Simulation summary

r²SCAN+rVV10 run on BaMnSn2Se4 (Cmcm) finished: elastic stiffness C44 = 3.3 GPa, elastic stiffness C55 = 20.8 GPa, elastic stiffness C66 = 34.2 GPa
r²SCAN+rVV10 run on ordered La3PTe0.5Se1.5 (C2/m) finished: elastic stiffness C44 = 74.6 GPa, elastic stiffness C55 = 31.9 GPa, elastic stiffness C66 = 27.3 GPa, elastic stiffness C15 = 22.2 GPa, elastic stiffness C25 = -11.2 GPa, elastic stiffness C35 = -8.6 GPa
r²SCAN+rVV10 run on FeNbSe2 (P2_1/c) finished: elastic stiffness C44 = 40.6 GPa, elastic stiffness C55 = 36.3 GPa, elastic stiffness C66 = 12.9 GPa, elastic stiffness C15 = -12.9 GPa, elastic stiffness C25 = -7.2 GPa, elastic stiffness C35 = -41.2 GPa
r²SCAN+rVV10 run on C12H8CuN4O2 (P2_1) finished: elastic stiffness C44 = 7.0 GPa, elastic stiffness C55 = 11.6 GPa, elastic stiffness C66 = 9.1 GPa, elastic stiffness C15 = -8.0 GPa, elastic stiffness C25 = 0.5 GPa, elastic stiffness C35 = -21.3 GPa
r2SCAN run on Ca2Rh4IrB4 (Fmmm) finished: elastic stiffness C11 = 353 GPa, elastic stiffness C12 = 99.9 GPa, elastic stiffness C13 = 96.0 GPa, elastic stiffness C22 = 278 GPa, elastic stiffness C23 = 136 GPa, elastic stiffness C33 = 371 GPa
r2SCAN run on Pb2TiO(SeO3)2ClF (P21) finished: elastic stiffness C11 = 56.2 GPa, elastic stiffness C12 = 31.4 GPa, elastic stiffness C13 = 26.8 GPa, elastic stiffness C22 = 104 GPa, elastic stiffness C23 = 18.5 GPa, elastic stiffness C33 = 81.8 GPa
r²SCAN+rVV10 run on La4Te3S4 (C2/m) finished: elastic stiffness C11 = 79.1 GPa, elastic stiffness C12 = 37.1 GPa, elastic stiffness C13 = 32.8 GPa, elastic stiffness C22 = 71.5 GPa, elastic stiffness C23 = 35.7 GPa, elastic stiffness C33 = 77.5 GPa
r2SCAN run on DyFeC2 (Amm2) finished: elastic stiffness C11 = 207 GPa, elastic stiffness C12 = 48.7 GPa, elastic stiffness C13 = 79.6 GPa, elastic stiffness C22 = 399 GPa, elastic stiffness C23 = 137 GPa, elastic stiffness C33 = 327 GPa
r2SCAN run on Sc4Pd3Au (R-3m) finished: elastic stiffness C11 = 172 GPa, elastic stiffness C12 = 95.3 GPa, elastic stiffness C13 = 91.8 GPa, elastic stiffness C33 = 171 GPa, elastic stiffness C44 = 37.3 GPa, elastic stiffness C14 = -3.4 GPa
r2SCAN run on Sc4AgZn2Ga (R-3m) finished: elastic stiffness C11 = 162 GPa, elastic stiffness C12 = 53.6 GPa, elastic stiffness C13 = 39.0 GPa, elastic stiffness C33 = 175 GPa, elastic stiffness C44 = 39.6 GPa, elastic stiffness C14 = -21.3 GPa
r2SCAN run on Nb2IrAu (P4/mmm) finished: elastic stiffness C11 = 392 GPa, elastic stiffness C12 = 117 GPa, elastic stiffness C13 = 164 GPa, elastic stiffness C33 = 330 GPa, elastic stiffness C44 = 125 GPa, elastic stiffness C66 = 43.0 GPa
r2SCAN run on Ba2Pb (Pnma) finished: elastic stiffness C44 = 9.7 GPa, elastic stiffness C55 = 12.3 GPa, elastic stiffness C66 = 16.7 GPa
r2SCAN run on Ca3Au2Bi (P-3m1) finished: elastic stiffness C11 = 80.8 GPa, elastic stiffness C12 = 35.2 GPa, elastic stiffness C13 = 32.8 GPa, elastic stiffness C33 = 42.6 GPa, elastic stiffness C44 = 23.4 GPa, elastic stiffness C14 = -2.0 GPa
r2SCAN run on Cu5O4(AsO4)2 (P-1) finished: elastic stiffness C24 = 4.5 GPa, elastic stiffness C25 = 11.9 GPa, elastic stiffness C26 = 5.3 GPa, elastic stiffness C34 = -12.5 GPa, elastic stiffness C35 = 35.9 GPa, elastic stiffness C36 = 0.4 GPa
r2SCAN run on Y2NiRu (P4/mmm) finished: elastic stiffness C11 = 198 GPa, elastic stiffness C12 = 47.7 GPa, elastic stiffness C13 = 64.8 GPa, elastic stiffness C33 = 176 GPa, elastic stiffness C44 = 39.0 GPa, elastic stiffness C66 = 40.0 GPa
r2SCAN run on Rb4Au2O (I4/mmm) finished: elastic stiffness C11 = 31.2 GPa, elastic stiffness C12 = 4.0 GPa, elastic stiffness C13 = 7.1 GPa, elastic stiffness C33 = 27.4 GPa, elastic stiffness C44 = 3.2 GPa, elastic stiffness C66 = 5.3 GPa